* C13H18ClNO in No. 2: r²SCAN+rVV10 atomic volume 8.7 Å³/atom
* AuGdNd2O6 in No. 2: r²SCAN electron effective mass m_n* (density of states) 2.4 m_0, conduction band effective density of states N_c at room temperature 9.4e+19 cm⁻³, energy of the next same-spin conduction band above the lowest conduction band 0.30 eV, effective mass of a hole (m*_h) 2.1 m_0, hole DOS effective mass 2.5 m_0, effective DOS N_v (T = 300 K) 9.8e+19 cm⁻³
* Ag2Y3 in No. 123: r²SCAN magnetic moment per atom 0.00 μB per atom
* C12H9Cl4NO in No. 2: r²SCAN+rVV10 minimum H–N interatomic distance 1.01 angstrom, minimum H–O interatomic distance 1.02 angstrom, minimum C–H interatomic distance 1.08 angstrom, minimum C–O interatomic distance 1.34 angstrom, first-neighbor distance r(C–C) 1.38 angstrom, minimum C–Cl interatomic distance 1.72 angstrom
* Pd2Y3Ge3 in No. 63: r²SCAN L* value 73, CIELAB red-green coordinate a* 2, CIELAB b* 1, C*_ab 2
* Cs2VI4Br2 in P-1: HSE calculated min. direct gap 1.11 eV
* NiV2O6 in P-31m: r²SCAN+U zz component of the Ni electric-field-gradient tensor in its principal axis system -0.30 ×10²¹ V/m², η_Q(Ni) 0.00, absolute value of the nuclear quadrupole coupling constant of nickel 1.17 MHz, maximum nickel nuclear quadrupole resonance (NQR) frequency 0.583 MHz, zz component of the V electric-field-gradient tensor in its principal axis system 0.55 ×10²¹ V/m², η_Q(V) 0.00
* Ca2TeI2 in No. 164: HSE calculated min. direct gap 4.12 eV, bandgap calculated with spin–orbit coupling (SOC) 3.04 eV, calculated minimum direct band gap with spin-orbit coupling 3.99 eV
* Ni3Mn in No. 59: r²SCAN zz component of the Mn electric-field-gradient tensor in its principal axis system -0.29 ×10²¹ V/m², η_Q(Mn) 0.20, absolute value of the nuclear quadrupole coupling constant of manganese 2.34 MHz, maximum manganese nuclear quadrupole resonance (NQR) frequency 0.696 MHz
* C7H7CaNO6 in No. 15: r²SCAN+rVV10 elastic constant C11 111 GPa, elastic constant C12 30.9 GPa, elastic constant C13 7.4 GPa, elastic constant C22 83.3 GPa, elastic constant C23 10.8 GPa, elastic constant C33 18.0 GPa
* banalsite (Al4BaNa2Si4O16) in No. 45: HSE calculated band-gap energy 6.65 eV
* Co2NiIr in I-4m2: r²SCAN N(E_F) 0.68 per eV per atom
* MgSi2 in No. 166: r²SCAN ΔE_f 0.03 eV atom⁻¹
* Cs3AtCl2 in P-3m1: r²SCAN shifted to the HSE06 gap + SOC refractive index extrapolated to infinite wavelength 1.69, electronic part of the relative permittivity (ε_el) 2.85, refractive index at a wavelength of 589 nm 1.73, long-wavelength birefringence 0.012, Δn(589 nm) 0.014, Abbe no. 24
* Sr2Au15Sb2 in R-3m: r²SCAN calculated band-gap energy 0.00 eV
* PdHf2Sb3 in No. 115: r²SCAN ΔE_f -0.54 eV atom⁻¹
* InSnTe3 in P-31m: r²SCAN+rVV10 electron effective mass m_n* (density of states) 0.27 m_0, conduction band effective density of states N_c at room temperature 3.5e+18 cm⁻³, CB1–CB2 separation 0.00 eV, effective mass of a hole (m*_h) 0.73 m_0, hole DOS effective mass 3.4 m_0, effective DOS N_v (T = 300 K) 1.6e+20 cm⁻³
* ZnRbP3O9 in No. 155: r²SCAN mean atoms-in-molecules (AIM) charge on Rb 0.92 e, mean atoms-in-molecules (AIM) charge on Zn 1.50 e, mean atoms-in-molecules (AIM) charge on P 3.87 e, mean atoms-in-molecules (AIM) charge on O -1.56 e
* PtIrI6Br in P312: r²SCAN+rVV10 shifted to the HSE06 gap refractive index for 589 nm light polarised normal to the c axis 2.83, index of refraction along c at a wavelength of 589 nm 2.74
* C14H9LaN2O10 in No. 2: r²SCAN+rVV10 m_e* 6.50 m_0
* RuTa5 in No. 12: r²SCAN plasma frequency 5.88 eV, √⟨v_F²⟩ 5.81 ×10⁵ m/s, bulk resistivity × electron mean free path 8.95 ×10⁻¹⁶ Ω m², smallest intraband plasma frequency 4.86 eV, ħω_p (max) 6.34 eV, ρ × λ (best axis) 7.73 ×10⁻¹⁶ Ω m²
* AlPdNiF6 in No. 15: r²SCAN+U ratio of bulk to shear moduli (K/G) 3.21, longitudinal acoustic velocity 4.41 km s⁻¹, speed of sound (transverse waves) 2.07 km s⁻¹, Debye-averaged speed of sound 2.33 km s⁻¹, Debye temperature T_D 296 K, lower limit of lattice thermal conductivity 0.87 W/m-K
* PdZr2Sc in No. 139: r²SCAN shear modulus G 43.6 GPa, E-modulus 114 GPa, Poisson's ratio 0.31, ρ_calc 6.72 g/cc, hydrostatic bulk modulus 99.9 GPa, universal anisotropic index 0.33
* β-AgI in No. 186: HSE calculated min. direct gap 2.53 eV, bandgap calculated with spin–orbit coupling (SOC) 2.25 eV, calculated minimum direct band gap with spin-orbit coupling 2.25 eV [lab value: band gap = 2.8 eV (wurtzite, 300 K)]
* CoI2·2H2O in No. 2: HSE calculated min. direct gap 3.10 eV, bandgap calculated with spin–orbit coupling (SOC) 3.01 eV
* MoTaMg2O6 in No. 146: r²SCAN+U shifted to the HSE06 gap direct absorption onset at α = 1 μm⁻¹ 3.15 eV, calculated excess of the optical onset over the energy gap 0.05 eV, direct absorption onset at α = 10 μm⁻¹ 3.39 eV, 589 nm absorption coefficient due to k-conserving transitions 0.00 per μm, theoretical maximum power conversion efficiency of a 0.5 μm thick solar cell from direct absorption 3.0 %
* Zn2AgBa in No. 166: r²SCAN elastic constant C11 89.1 GPa, elastic constant C12 41.2 GPa, elastic constant C13 20.3 GPa, elastic constant C33 61.9 GPa, elastic constant C44 4.2 GPa, elastic constant C14 6.2 GPa
* MnMg2Te3 in No. 9: r²SCAN+rVV10 Bader volume averaged over Mg sites 7.6 Å3, Bader volume averaged over Mn sites 17.4 Å3, Bader volume averaged over Te sites 54.4 Å3
* HfZnBa2S5 in No. 36: r²SCAN+rVV10 elastic constant C11 117 GPa, elastic constant C12 30.1 GPa, elastic constant C13 36.5 GPa, elastic constant C22 67.2 GPa, elastic constant C23 39.9 GPa, elastic constant C33 77.8 GPa
* ReTlBr6 in No. 15: r²SCAN+rVV10 absolute value of the spin moment μ_S at the Re site (SOC included) 1.38 Bohr magnetons, total spin magnetic moment with spin-orbit coupling 1.94 μB per formula unit
* Ba2Cu3Au in Fmmm: r²SCAN Bader volume averaged over Ba sites 27.6 Å3, Bader volume averaged over Cu sites 22.4 Å3, Bader volume averaged over Au sites 31.1 Å3
* spinel Cr2CdO4: r²SCAN+U on-site magnetic moment m_Cr 2.49 Bohr magnetons